Simulation summary

vdW-DF-cx predicts that KBrF2 [R-3m] has a harmonic mean of the directional hole effective masses of 2.445 m_0, a second-order elastic constant C11 of 23.59 GPa, a second-order elastic constant C12 of 12.09 GPa, a second-order elastic constant C13 of 16.47 GPa and a second-order elastic constant C33 of 33.92 GPa. vdW-DF-cx gives Cu2CdS4 [I41/a] a DOS near E_F (about ±0.4 eV) of 0.372 states/eV per atom. PBEsol+DMFT predicts that Ru3Ag2NiAl2 [P4/mmm] has a largest long-lived d-shell local moment in the paramagnetic state of 0.692 μB, a maximum instantaneous local moment of a d shell of 1.711 μB and a mass enhancement factor of 1.439. DFT (PBEsol) gives LiYbAg2Sb2 [P-3m1] ((0001)-plane biaxial strain: -1.5%) a strain energy per atom of 3.754 meV per atom and a half-trace of the in-plane stress tensor (compression negative) of -1.809 GPa. rVV10 gives C7H3F2N [P2_1/m] (at 3 GPa) (remark: without LO-TO splitting) a highest optical phonon frequency at Γ of 3199 cm⁻¹. PET-OMat-S (machine-learned potential) predicts that Ti4CoGa3 [Pmm2] (remark: without LO-TO splitting) has a highest optical phonon frequency at Γ of 292 cm⁻¹. DFT (PBEsol) gives niobium monoselenide [P-6m2] a formation energy of -0.67 eV/atom. BEEF-vdW gives VCd3 [Pm-3m] (remark: not the ground state) a cell volume per atom of 21.0 Å^3/atom. vdW-DF2 predicts that MgCdNi4Ga2 [Cmmm] has a frequency of the lowest Γ-point optical mode (negative values denote imaginary frequencies) of 49.26 cm⁻¹. HSE06 hybrid DFT gives CaZnBiSb [I4/mmm] a cell volume per atom of 27.0 Å^3/atom. DFT (PBEsol) predicts that CaZrIrAl [F-43m] (remark: doubtful) has an ε_∞ (isotropic average) of 22.78 and a n_∞ (orientational average) of 4.772. rVV10 gives MgMnSi [P4/nmm] a frequency of the lowest Γ-point optical mode (negative values denote imaginary frequencies) of 173.6 cm⁻¹. HSE06 hybrid DFT gives RaMoF6 [R-3m] (+2% biaxial strain in the (11-20) plane, other dimensions held) a net magnetic moment μ of 0.25 μB/atom. Stillinger-Weber (force field) predicts that CdZn6Se7 [R3m] ((0001)-plane biaxial strain: -0.75%) has a cell volume per atom of 23.2 Å^3/atom. BEEF-vdW gives LaZr2Ru2 [I4/mmm] a formation energy of -0.34 eV/atom. DFT (PBEsol) gives Fe3Se3S [R-3m] (remark: doubtful) a polycrystalline shear wave velocity of 1.912 km/s and an elastic-constant Debye temperature T_D of 252.7 K.